Calculated properties

Ni5Pd [Cmmm] was studied in r²SCAN, where its unscreened Drude ħω_p equals 6.91 eV, its minimum unscreened ħω_p over polarizations equals 6.77 eV, its negative of the ratio of the real to the imaginary part of the permittivity at 633 nm equals 0.79, its opaque-surface solar absorptance α_sol equals 25 %, its visible light transmittance of a 10 nm film equals 20 % and its hyperbolic spectral bandwidth Δ(ħω) equals 0.00 eV. Within r²SCAN, Zr5S8 [R-3m] is found to have an optical reflectivity R at 450 nm of 36 %, an optical reflectivity R at 550 nm of 17 %, an optical reflectivity R at 633 nm of 15 % and an optical reflectivity R at 650 nm of 18 %. Within r²SCAN, Tb2SnS5 [Pbam] is found to have an average electron effective mass of 0.26 mₑ. Within r²SCAN+rVV10, Hg2MnTi2S6 [C2/m] is found to have a volume of 22.8 A^3/atom. Within r²SCAN, Sc2WIr5B2 [P4/mbm] is found to have a ΔE_f of -0.71 eV atom⁻¹. Ta2Co3Ir3 [Pmmm] was studied in r²SCAN, where its ρλ product along the least favorable axis equals 46.1 ×10⁻¹⁶ Ω m². Within r²SCAN, Pa2C2S [C2/c] is found to have a volume of 16.9 A^3/atom. Within r²SCAN+rVV10, La5SbS4 [I4/mmm] is found to have a B_0 of 77 GPa. K3Tl2PaSe6 [C2/m] was studied in r²SCAN+rVV10, where its density of states at the Fermi level with spin-orbit coupling equals 0.24 per eV per atom. Within r²SCAN, La3Ru2Zn9 [Immm] is found to have a Fermi-level density of states of 0.61 per eV per atom. Y2W3Si4 [P21/c] was studied in r²SCAN, where its density of states at the Fermi level with spin-orbit coupling equals 0.27 per eV per atom and its cohesive energy with SOC equals 6.03 eV atom⁻¹. Within HSE06, Sr5Te4S [I4/mmm] is found to have a calculated band-gap energy of 2.44 eV. BaSr2In9 [R-3m] was studied in r²SCAN, where its B_0 equals 39 GPa. SrCa2WO6 [R3] was studied in r²SCAN, where its principal component of the electric field gradient at the strontium site equals 5.46 ×10²¹ V/m², its η_Q(Sr) equals 0.00, its Sr quadrupolar coupling magnitude equals 40.2 MHz, its highest Sr NQR frequency equals 6.71 MHz, its principal component of the electric field gradient at the tungsten site equals 2.33 ×10²¹ V/m² and its η_Q(W) equals 0.00. Within r²SCAN, Au3Zn2In2 [C2/m] is found to have a n(Au 5d) per atom summed over filled states of 9.7, an occupied Au 5d band center relative to the Fermi level of -5.24 eV, a n(Zn 3d) per atom summed over filled states of 10, an occupied Zn 3d band center relative to the Fermi level of -7.87 eV, a n(In 5s) per atom summed over filled states of 1.3 and an occupied In 5s band center relative to the Fermi level of -5.89 eV. UO2(H2PO2)2·H2O [P21/c] was studied in HSE06, where its calculated band-gap energy equals 4.51 eV. Within r²SCAN+rVV10, SrSn2Se4 [Cmcm] is found to have a ρλ product along the least favorable axis of 264 ×10⁻¹⁶ Ω m². Within r²SCAN, Y2Fe2CP2 [C2/m] (remark: metallic, and in good metals electrons carry most of the heat) is found to have a B/G ratio of 1.42, a speed of longitudinal sound waves of 5.80 km/s, a shear wave velocity of 3.49 km/s, a Debye-averaged speed of sound of 3.86 km/s, a Debye temperature θ_D of 463 K and a glass limit of κ_lat of 1.2 W/m-K. CsUP3O11 [P21/c] was studied in r²SCAN, where its stiffness coefficient c44 equals 15.9 GPa, its stiffness coefficient c55 equals 34.1 GPa, its stiffness coefficient c66 equals 10.7 GPa, its stiffness coefficient c15 equals -2.6 GPa, its stiffness coefficient c25 equals 3.5 GPa and its stiffness coefficient c35 equals 4.9 GPa. Within r²SCAN, the 193Ir Mössbauer spectrum of Rh3Ir2 [P21/m] is found to have a site-averaged isomer shift δ_IS (rel. to Ir metal) of 0.51 mm/s. Mn5CrO12 [C2/m] was studied in r²SCAN+U+rVV10, where its conduction-band mass along the layers equals 2.8 mₑ, its electron effective mass for density of states calculations equals 4.7 mₑ, its conduction band effective density of states N_c at room temperature equals 2.6e+20 per cm³, its energy of the next same-spin conduction band above the lowest conduction band equals 1.19 eV, its E_CBM(opposite spin) − E_CBM equals 1.59 eV and its m_h equals 2.6 mₑ. Within r²SCAN, Na3Ce2YS6 [C2/m] is found to have a n(Ce 5d) per atom summed over filled states of 1.7, a n(Ce 4f) per atom summed over filled states of 1.2, a barycentre of the filled part of the Ce 4f band referenced to the valence band edge E_v of -0.36 eV, a n(Y 4d) per atom summed over filled states of 1.7, a n(S 3p) per atom summed over filled states of 4.9 and a barycentre of the filled part of the S 3p band referenced to the valence band edge E_v of -3.24 eV. BaGeV2O8 [C2/m] was studied in r²SCAN, where its electron effective mass for density of states calculations equals 9.5 mₑ, its conduction band effective density of states N_c at room temperature equals 7.4e+20 per cm³, its CB1–CB2 separation equals 0.32 eV, its m_h equals 2.7 mₑ, its effective hole mass for density of states calculations equals 3.9 mₑ and its effective density of states in the valence band at room temperature equals 1.9e+20 per cm³. Within r²SCAN+U, Li5V7O12 [P1] is found to have a ⟨q_Bader⟩(Li) of 0.90 e, a ⟨q_Bader⟩(V) of 1.79 e and a ⟨q_Bader⟩(O) of -1.42 e.